formula, space group, case, theory, remark, e²qQ/h for ¹⁷O [MHz], local spin population from Voronoi analysis [electrons]
alpha-Al2O3, R-3c, "Si on Al's site next to interstitial O, charge 0, spin 1/2, about C1 symmetry, nucleus: O with 3 Al at 1.83 to 1.94 Å and 1 O at 1.89 Å, 1.89 Å from the atom with the most spin", r2SCAN on HSE06 geometries, this charge is never the stable one, -4.72, 0.448
o-hafnium(IV) oxide, Pca21, "W(Hf) defect, charge -1, spin 3/2, about C1 symmetry, nucleus: O with 3 Hf at 2.03 to 2.12 Å, 2.79 Å from the atom with the most spin", r2SCAN on HSE06 geometries, the electron may be partly the host's own, 0.84, 0.042
periclase (magnesium monoxide), -, "Va(O)–Ti(Mg) pair, charge -1, spin 3/2, about C4v symmetry, nucleus: O with 6 Mg at 2.06 to 2.15 Å, 3.57 Å from the atom with the most spin, mean of 4 alike", r2SCAN on HSE06 geometries, -, 0.24, 0.022
HfZrO4, Pc, "Ga on Hf's site next to a vacancy of O, polar orthorhombic phase, Hf and Zr in alternate (001) planes, charge 0, spin 1/2, on the O site with 2 Hf and 1 Zr at a mean 2.11 Å, about C1 symmetry, nucleus: O with 1 Hf at 2.03 Å, 1 Ga at 2.05 Å and 1 Zr at 2.15 Å, 2.05 Å from the atom with the most spin", r2SCAN on HSE06 geometries, this charge is never the stable one, -2.50, 0.094
monoclinic ZrO2, P21/c, "Ca on Zr's site next to N on O's site, charge +2, spin 1/2, on the O site with 3 Zr at a mean 2.09 Å, about C1 symmetry, nucleus: O with 4 Zr at 2.11 to 2.29 Å, 2.56 Å from the atom with the most spin", r2SCAN on HSE06 geometries, -, -0.90, 0.018